Relaxed structures from a DFT study of CH3CHOH adsorbed on Ru(0001) precovered with 4.9 C2H5 per nm²

They can include metastable forms and reference structures, such as a clean host or a free molecule. Learned potentials proposed many of the starting structures, and made any amorphous part.

A slab (C12H30ORu64), relaxed in rev-vdW-DF2 with the first 32 atoms held:
107
Lattice="10.8425 0 0 -5.4212 9.3898 0 0 0 25" pbc="T T F"
Ru 0 1.565 6
Ru 2.711 1.565 6
Ru 5.421 1.565 6
Ru 8.132 1.565 6
Ru -1.355 3.912 6
Ru 1.355 3.912 6
Ru 4.066 3.912 6
Ru 6.777 3.912 6
Ru -2.711 6.26 6
Ru 0 6.26 6
Ru 2.711 6.26 6
Ru 5.421 6.26 6
Ru -4.066 8.607 6
Ru -1.355 8.607 6
Ru 1.355 8.607 6
Ru 4.066 8.607 6
Ru 1.355 0.783 8.138
Ru 4.066 0.783 8.138
Ru 6.777 0.783 8.138
Ru 9.487 0.783 8.138
Ru 0 3.13 8.138
Ru 2.711 3.13 8.138
Ru 5.421 3.13 8.138
Ru 8.132 3.13 8.138
Ru -1.355 5.477 8.138
Ru 1.355 5.477 8.138
Ru 4.066 5.477 8.138
Ru 6.777 5.477 8.138
Ru -2.711 7.825 8.138
Ru 0 7.825 8.138
Ru 2.711 7.825 8.138
Ru 5.421 7.825 8.138
Ru 6.777 3.912 10.245
Ru 0.013 1.568 10.252
Ru 2.704 1.558 10.268
Ru 5.417 1.57 10.278
Ru 8.142 1.559 10.267
Ru -1.332 3.893 10.252
Ru 1.347 3.902 10.288
Ru 4.082 3.908 10.27
Ru 2.704 6.248 10.283
Ru 5.44 6.242 10.255
Ru -2.706 6.263 10.261
Ru 0.007 6.272 10.28
Ru -4.063 8.617 10.273
Ru -1.345 8.605 10.279
Ru 1.344 8.591 10.263
Ru 4.076 8.614 10.262
Ru 9.426 0.732 12.348
Ru 4.072 0.806 12.332
Ru 6.775 0.771 12.302
Ru 2.683 3.14 12.315
Ru 8.125 3.121 12.315
Ru -1.369 5.448 12.313
Ru 1.336 5.472 12.334
Ru 4.073 5.469 12.316
Ru -2.711 7.824 12.31
Ru 2.727 7.845 12.313
Ru 5.435 7.801 12.31
Ru 1.364 0.762 12.391
Ru -0.075 3.134 12.386
Ru 5.358 3.083 12.359
Ru 6.709 5.482 12.364
Ru -0.001 7.774 12.403
C -1.276 3.758 14.076
C 4.596 2.327 14.247
H 8.449 3.409 14.159
H -1.409 4.894 14.223
C 5.729 5.781 14.234
H 2.973 8.145 14.207
C 3.246 9.27 14.2
H 4.293 1.217 14.253
H 4.645 5.411 14.256
H 6.605 0.681 14.402
H 2.611 3.354 14.483
H 1.148 5.486 14.499
O 5.503 7.231 14.46
C -0.039 7.37 14.539
C 1.401 0.59 14.555
H -2.8 8.115 14.66
H 0.375 0.307 14.816
H 5.528 2.275 14.834
H -1.051 6.989 14.753
H 6.35 7.603 14.782
H 4.159 9.208 14.811
H 1.526 1.605 14.946
C 7.565 0.593 14.971
H 0.024 8.35 15.038
C 3.536 3.08 15.053
C 0.983 6.404 15.13
H 7.863 1.609 15.261
H 1.976 6.853 15.272
C -3.045 9.032 15.255
H 3.362 0.089 15.444
C -0.699 3.27 15.417
H 3.931 4.03 15.436
H 6.471 4.113 15.398
H -0.703 2.173 15.459
H 0.34 3.603 15.544
C 6.393 5.205 15.477
H 7.416 5.602 15.58
H 7.274 0.04 15.885
H 3.185 2.491 15.919
H 0.655 6 16.107
H -3.424 8.687 16.239
H -1.285 3.653 16.274
H 5.826 5.46 16.392

A slab (C12H30ORu64), relaxed in rev-vdW-DF2 with the first 32 atoms held:
107
Lattice="10.8425 0 0 -5.4212 9.3898 0 0 0 25" pbc="T T F"
Ru 0 1.565 6
Ru 2.711 1.565 6
Ru 5.421 1.565 6
Ru 8.132 1.565 6
Ru -1.355 3.912 6
Ru 1.355 3.912 6
Ru 4.066 3.912 6
Ru 6.777 3.912 6
Ru -2.711 6.26 6
Ru 0 6.26 6
Ru 2.711 6.26 6
Ru 5.421 6.26 6
Ru -4.066 8.607 6
Ru -1.355 8.607 6
Ru 1.355 8.607 6
Ru 4.066 8.607 6
Ru 1.355 0.783 8.138
Ru 4.066 0.783 8.138
Ru 6.777 0.783 8.138
Ru 9.487 0.783 8.138
Ru 0 3.13 8.138
Ru 2.711 3.13 8.138
Ru 5.421 3.13 8.138
Ru 8.132 3.13 8.138
Ru -1.355 5.477 8.138
Ru 1.355 5.477 8.138
Ru 4.066 5.477 8.138
Ru 6.777 5.477 8.138
Ru -2.711 7.825 8.138
Ru 0 7.825 8.138
Ru 2.711 7.825 8.138
Ru 5.421 7.825 8.138
Ru 2.724 1.546 10.247
Ru 5.429 6.277 10.244
Ru -4.066 8.614 10.239
Ru 5.428 1.549 10.268
Ru 0.017 1.563 10.264
Ru 8.138 1.568 10.277
Ru -1.35 3.902 10.283
Ru 1.351 3.921 10.27
Ru 4.059 3.921 10.259
Ru 6.804 3.903 10.276
Ru -2.706 6.262 10.263
Ru 0.026 6.254 10.279
Ru 2.7 6.253 10.277
Ru -1.366 8.606 10.252
Ru 1.349 8.606 10.29
Ru 4.072 8.608 10.28
Ru 6.777 0.78 12.331
Ru 9.541 0.796 12.335
Ru 0.009 3.145 12.328
Ru 2.694 3.115 12.305
Ru 5.421 3.111 12.289
Ru -1.357 5.465 12.315
Ru 4.086 5.494 12.301
Ru 6.787 5.49 12.303
Ru 2.695 7.814 12.335
Ru -0.067 7.864 12.334
Ru 1.3 0.777 12.365
Ru 4.052 0.877 12.36
Ru 8.105 3.092 12.402
Ru 1.381 5.521 12.427
Ru 5.449 7.743 12.353
Ru -2.659 7.818 12.354
C 4.014 2.199 14.085
H 6.368 5.632 14.15
C 5.494 6.398 14.074
H 9.956 0.591 14.233
C 0.226 0.905 14.235
H 4.919 2.895 14.228
H 3.141 2.96 14.172
H 4.598 5.667 14.178
C -1.637 7.549 14.248
H -0.567 7.955 14.308
H 6.674 0.957 14.433
H -1.266 5.336 14.425
C 7.784 2.901 14.546
H 0.055 3.119 14.493
C 1.643 6.172 14.482
O 2.416 7.459 14.492
H 0.655 0.064 14.8
H 7.007 3.633 14.819
H 0.656 6.507 14.808
H 3.321 7.261 14.801
H -2.169 8.326 14.82
H 8.714 3.249 15.02
C -1.693 6.213 14.989
C 7.404 1.526 15.083
C 0.327 2.187 15.054
H 8.266 0.858 15.208
H -2.722 5.932 15.242
H 3.172 4.833 15.338
C 3.914 1.422 15.408
H 1.355 2.339 15.407
H 4.724 0.688 15.506
H 2.961 0.878 15.456
C 5.589 7.055 15.467
C 2.193 5.278 15.578
H -4.285 7.564 15.571
H 4.821 7.828 15.639
H 1.493 4.451 15.755
H -0.343 2.176 15.934
H -1.107 6.231 15.929
H 6.88 1.583 16.057
H 3.964 2.1 16.281
H 5.507 6.312 16.281
H 2.288 5.843 16.526

A slab (C12H30ORu64), relaxed in rev-vdW-DF2 with the first 32 atoms held:
107
Lattice="10.8425 0 0 -5.4212 9.3898 0 0 0 25" pbc="T T F"
Ru 0 1.565 6
Ru 2.711 1.565 6
Ru 5.421 1.565 6
Ru 8.132 1.565 6
Ru -1.355 3.912 6
Ru 1.355 3.912 6
Ru 4.066 3.912 6
Ru 6.777 3.912 6
Ru -2.711 6.26 6
Ru 0 6.26 6
Ru 2.711 6.26 6
Ru 5.421 6.26 6
Ru -4.066 8.607 6
Ru -1.355 8.607 6
Ru 1.355 8.607 6
Ru 4.066 8.607 6
Ru 1.355 0.783 8.138
Ru 4.066 0.783 8.138
Ru 6.777 0.783 8.138
Ru 9.487 0.783 8.138
Ru 0 3.13 8.138
Ru 2.711 3.13 8.138
Ru 5.421 3.13 8.138
Ru 8.132 3.13 8.138
Ru -1.355 5.477 8.138
Ru 1.355 5.477 8.138
Ru 4.066 5.477 8.138
Ru 6.777 5.477 8.138
Ru -2.711 7.825 8.138
Ru 0 7.825 8.138
Ru 2.711 7.825 8.138
Ru 5.421 7.825 8.138
Ru 2.706 1.555 10.248
Ru -1.334 3.899 10.247
Ru 0.025 1.566 10.264
Ru 5.421 1.55 10.252
Ru 8.121 1.563 10.271
Ru 1.366 3.893 10.267
Ru 4.064 3.901 10.269
Ru 6.78 3.907 10.271
Ru 5.433 6.247 10.285
Ru -2.707 6.258 10.266
Ru 0.007 6.278 10.275
Ru 2.721 6.26 10.279
Ru -4.068 8.609 10.272
Ru -1.332 8.612 10.259
Ru 1.351 8.616 10.271
Ru 4.089 8.599 10.27
Ru 4.102 0.78 12.307
Ru 9.478 0.789 12.302
Ru 5.438 3.097 12.312
Ru 8.149 3.144 12.33
Ru 4.055 5.422 12.327
Ru -1.352 5.462 12.306
Ru 1.342 5.483 12.301
Ru -2.686 7.842 12.289
Ru 2.706 7.836 12.308
Ru 5.446 7.798 12.347
Ru 1.402 0.806 12.38
Ru 6.849 0.754 12.388
Ru 2.766 3.147 12.37
Ru -0.043 3.15 12.367
Ru 6.764 5.524 12.4
Ru 0.007 7.798 12.402
C 8.071 0.213 14.107
C -1.212 3.768 14.078
H 9.191 0.54 14.171
H 8.511 3.425 14.162
H -1.336 4.903 14.212
C 3.367 3.97 14.288
H 3.574 5.095 14.303
H 2.759 8.486 14.299
C 1.57 0.822 14.534
H 1.034 5.482 14.464
C 6.272 5.995 14.456
C -0.011 7.419 14.525
O 5.672 7.364 14.501
H 5.422 3.135 14.553
H 3.718 0.432 14.702
H 5.405 5.377 14.692
H 2.412 3.949 14.842
H -1.026 7.071 14.764
H -4.483 7.997 14.792
H -2.663 8.364 14.764
H 1.643 1.867 14.862
H 0.614 0.451 14.95
H 0.098 8.397 15.015
C 2.753 0.038 15.082
C 4.452 3.263 15.099
C 0.994 6.421 15.078
H 2.02 6.811 15.127
C 7.485 0.822 15.396
H 7.541 1.92 15.361
H 4.131 2.255 15.387
C -0.657 3.297 15.433
H 6.428 0.557 15.524
H -0.683 2.202 15.5
H -2.631 6.334 15.455
H 0.387 3.612 15.567
C 7.249 5.823 15.601
H 7.458 4.751 15.729
H 4.707 3.813 16.026
H 0.725 6.065 16.093
H 2.814 0.044 16.19
H 8.034 0.476 16.29
H -1.242 3.708 16.277
H 6.803 6.189 16.547

A slab (C12H30ORu64), relaxed in rev-vdW-DF2 with the first 32 atoms held:
107
Lattice="10.8425 0 0 -5.4212 9.3898 0 0 0 25" pbc="T T F"
Ru 0 1.565 6
Ru 2.711 1.565 6
Ru 5.421 1.565 6
Ru 8.132 1.565 6
Ru -1.355 3.912 6
Ru 1.355 3.912 6
Ru 4.066 3.912 6
Ru 6.777 3.912 6
Ru -2.711 6.26 6
Ru 0 6.26 6
Ru 2.711 6.26 6
Ru 5.421 6.26 6
Ru -4.066 8.607 6
Ru -1.355 8.607 6
Ru 1.355 8.607 6
Ru 4.066 8.607 6
Ru 1.355 0.783 8.138
Ru 4.066 0.783 8.138
Ru 6.777 0.783 8.138
Ru 9.487 0.783 8.138
Ru 0 3.13 8.138
Ru 2.711 3.13 8.138
Ru 5.421 3.13 8.138
Ru 8.132 3.13 8.138
Ru -1.355 5.477 8.138
Ru 1.355 5.477 8.138
Ru 4.066 5.477 8.138
Ru 6.777 5.477 8.138
Ru -2.711 7.825 8.138
Ru 0 7.825 8.138
Ru 2.711 7.825 8.138
Ru 5.421 7.825 8.138
Ru -1.33 3.902 10.24
Ru -1.341 8.616 10.245
Ru 5.425 1.546 10.26
Ru 0.02 1.558 10.274
Ru 2.708 1.555 10.251
Ru 8.122 1.552 10.284
Ru 1.365 3.881 10.259
Ru 4.069 3.899 10.265
Ru 6.781 3.909 10.266
Ru -2.706 6.266 10.27
Ru -0.004 6.282 10.263
Ru 2.729 6.253 10.251
Ru 5.438 6.25 10.283
Ru -4.065 8.61 10.275
Ru 1.343 8.621 10.281
Ru 4.086 8.608 10.293
Ru 4.114 0.769 12.313
Ru 9.466 0.807 12.339
Ru 5.442 3.098 12.308
Ru 8.157 3.161 12.309
Ru 4.064 5.42 12.318
Ru -1.356 5.481 12.316
Ru 1.327 5.483 12.266
Ru -2.662 7.84 12.299
Ru 2.702 7.801 12.289
Ru 1.415 0.804 12.394
Ru 6.849 0.794 12.44
Ru -0.036 3.16 12.364
Ru 2.765 3.16 12.367
Ru 6.765 5.528 12.401
Ru 0.063 7.795 12.394
Ru 5.454 7.807 12.35
C -1.137 3.877 14.07
C 1.141 7.001 14.108
H 8.62 3.503 14.176
H -1.3 5.031 14.163
H 1.204 5.854 14.189
C 7.957 0.691 14.322
H 9.082 0.96 14.271
C 3.292 4.074 14.272
H 3.587 5.186 14.252
H 2.231 7.288 14.254
C 1.609 0.817 14.546
C 6.306 6.006 14.461
O 5.682 7.362 14.498
H 5.261 3.141 14.648
H 3.767 0.479 14.741
H 5.464 5.367 14.733
H 2.576 9.042 14.677
H 2.319 4.147 14.785
H -4.491 8.011 14.797
H -2.572 8.386 14.777
H 1.67 1.868 14.861
H 0.656 0.444 14.969
C 2.807 0.056 15.104
H 7.315 2.601 15.239
C 4.296 3.346 15.162
C -0.523 3.538 15.437
H -2.571 6.407 15.358
H -0.593 6.992 15.433
C 0.423 7.407 15.405
C 7.396 1.532 15.477
H 3.901 2.373 15.478
H 0.485 3.968 15.533
H 0.334 8.499 15.477
H -0.432 2.451 15.564
C 7.328 5.887 15.572
H 6.38 1.189 15.725
H 7.561 4.824 15.732
H 4.542 3.92 16.076
H 2.85 0.057 16.214
H -1.135 3.93 16.27
H 0.966 7.045 16.298
H 8.015 1.428 16.387
H 6.916 6.281 16.522

A slab (C12H30ORu64), relaxed in rev-vdW-DF2 with the first 32 atoms held:
107
Lattice="10.8425 0 0 -5.4212 9.3898 0 0 0 25" pbc="T T F"
Ru 0 1.565 6
Ru 2.711 1.565 6
Ru 5.421 1.565 6
Ru 8.132 1.565 6
Ru -1.355 3.912 6
Ru 1.355 3.912 6
Ru 4.066 3.912 6
Ru 6.777 3.912 6
Ru -2.711 6.26 6
Ru 0 6.26 6
Ru 2.711 6.26 6
Ru 5.421 6.26 6
Ru -4.066 8.607 6
Ru -1.355 8.607 6
Ru 1.355 8.607 6
Ru 4.066 8.607 6
Ru 1.355 0.783 8.138
Ru 4.066 0.783 8.138
Ru 6.777 0.783 8.138
Ru 9.487 0.783 8.138
Ru 0 3.13 8.138
Ru 2.711 3.13 8.138
Ru 5.421 3.13 8.138
Ru 8.132 3.13 8.138
Ru -1.355 5.477 8.138
Ru 1.355 5.477 8.138
Ru 4.066 5.477 8.138
Ru 6.777 5.477 8.138
Ru -2.711 7.825 8.138
Ru 0 7.825 8.138
Ru 2.711 7.825 8.138
Ru 5.421 7.825 8.138
Ru 6.773 3.909 10.237
Ru 5.43 6.233 10.249
Ru 0.018 1.558 10.259
Ru 2.699 1.551 10.262
Ru 5.43 1.57 10.273
Ru 8.147 1.563 10.264
Ru -1.35 3.914 10.284
Ru 1.342 3.91 10.268
Ru 4.095 3.92 10.264
Ru -2.711 6.246 10.265
Ru 2.724 6.246 10.253
Ru 0.003 6.268 10.278
Ru -4.07 8.625 10.266
Ru -1.343 8.597 10.293
Ru 1.342 8.603 10.276
Ru 4.074 8.618 10.265
Ru 4.085 0.789 12.313
Ru 6.817 0.807 12.34
Ru -0.028 3.135 12.306
Ru 2.704 3.12 12.29
Ru 8.111 3.162 12.314
Ru -1.345 5.467 12.331
Ru 1.379 5.481 12.337
Ru -2.729 7.804 12.308
Ru 2.705 7.813 12.296
Ru 5.41 7.801 12.31
Ru 1.316 0.789 12.407
Ru 9.427 0.84 12.358
Ru 5.369 3.082 12.406
Ru 4.002 5.507 12.366
Ru 6.748 5.535 12.357
Ru -0.04 7.798 12.401
C 6.693 6.814 14.08
C 8.359 1.102 14.25
H 4.234 1.153 14.17
C 4.49 2.292 14.22
C 2.921 5.757 14.225
H -3.224 7.469 14.241
H 5.847 7.606 14.178
H 7.249 0.807 14.3
H 1.835 5.365 14.254
O 3.175 2.941 14.403
H 7.99 3.299 14.434
H 2.518 7.943 14.375
H -1.434 5.734 14.536
C -0.406 7.706 14.547
C 0.964 0.966 14.58
H -0.03 0.522 14.732
H 0.783 2.05 14.756
H 2.543 2.287 14.778
H 3.398 4.97 14.826
H -1.232 8.402 14.757
H 8.809 0.303 14.86
C 8.513 2.449 14.955
C 2.95 7.089 14.957
H 0.484 8.143 15.027
H -1.272 2.733 15.053
C -0.733 6.349 15.163
H 3.973 7.376 15.238
H 0.156 5.721 15.314
H 5.576 5.465 15.359
C 6.54 5.99 15.37
H 7.335 5.239 15.459
H 2.942 0.602 15.591
H 6.038 1.649 15.594
C 5.218 2.375 15.557
C 1.864 0.403 15.697
H 5.626 3.379 15.727
H -3.643 8.701 15.762
H 2.331 7.071 15.874
H 8.062 2.449 15.966
H -1.249 6.447 16.139
H 6.574 6.629 16.273
H 4.524 2.139 16.384
H 1.558 0.804 16.682

A slab (C10H25Ru64), relaxed in rev-vdW-DF2 with the first 32 atoms held:
99
Lattice="10.8425 0 0 -5.4212 9.3898 0 0 0 25" pbc="T T F"
Ru 0 1.565 6
Ru 2.711 1.565 6
Ru 5.421 1.565 6
Ru 8.132 1.565 6
Ru -1.355 3.912 6
Ru 1.355 3.912 6
Ru 4.066 3.912 6
Ru 6.777 3.912 6
Ru -2.711 6.26 6
Ru 0 6.26 6
Ru 2.711 6.26 6
Ru 5.421 6.26 6
Ru -4.066 8.607 6
Ru -1.355 8.607 6
Ru 1.355 8.607 6
Ru 4.066 8.607 6
Ru 1.355 0.783 8.138
Ru 4.066 0.783 8.138
Ru 6.777 0.783 8.138
Ru 9.487 0.783 8.138
Ru 0 3.13 8.138
Ru 2.711 3.13 8.138
Ru 5.421 3.13 8.138
Ru 8.132 3.13 8.138
Ru -1.355 5.477 8.138
Ru 1.355 5.477 8.138
Ru 4.066 5.477 8.138
Ru 6.777 5.477 8.138
Ru -2.711 7.825 8.138
Ru 0 7.825 8.138
Ru 2.711 7.825 8.138
Ru 5.421 7.825 8.138
Ru 2.723 1.547 10.25
Ru 5.426 6.275 10.245
Ru -4.06 8.612 10.243
Ru -1.363 8.597 10.249
Ru 5.429 1.545 10.266
Ru 0.022 1.562 10.257
Ru 8.138 1.566 10.28
Ru -1.353 3.898 10.287
Ru 1.359 3.92 10.268
Ru 4.064 3.92 10.262
Ru 6.803 3.905 10.282
Ru -2.711 6.263 10.271
Ru 0.02 6.258 10.273
Ru 2.703 6.26 10.271
Ru 1.359 8.605 10.287
Ru 4.074 8.599 10.263
Ru 6.793 0.757 12.337
Ru 9.532 0.769 12.337
Ru 0.018 3.139 12.329
Ru 2.7 3.121 12.32
Ru 5.422 3.104 12.294
Ru -1.35 5.469 12.316
Ru 1.374 5.498 12.319
Ru 4.051 5.51 12.336
Ru 6.771 5.493 12.319
Ru 2.694 7.813 12.319
Ru 1.304 0.777 12.372
Ru 4.053 0.869 12.359
Ru 8.102 3.09 12.4
Ru 5.429 7.746 12.362
Ru -2.639 7.822 12.371
Ru -0.025 7.833 12.36
C 4.022 2.209 14.079
C 5.388 6.367 14.056
H 9.965 0.657 14.246
C 0.232 0.978 14.235
H 4.944 2.883 14.227
H 3.171 2.997 14.182
H 4.477 5.631 14.173
H 6.284 5.638 14.184
C -1.496 7.508 14.214
H -0.401 7.874 14.282
H 0.049 3.214 14.435
H -1.26 5.26 14.354
H 6.682 1.002 14.493
C 7.79 2.938 14.549
H 0.664 0.155 14.826
H 7.013 3.677 14.805
H -1.998 8.293 14.802
C -1.564 6.17 14.949
C 0.33 2.289 15.012
H 8.718 3.301 15.013
C 7.411 1.58 15.128
H 8.275 0.916 15.263
H -2.58 5.962 15.312
H 2.954 0.877 15.429
C 3.91 1.418 15.394
H 1.355 2.47 15.362
C 5.355 7.09 15.413
H 4.718 0.681 15.489
H 4.498 7.778 15.466
H 6.278 7.671 15.559
H -0.865 6.14 15.806
H -0.344 2.301 15.888
H 6.898 1.669 16.106
H 3.958 2.087 16.273
H 5.271 6.374 16.25
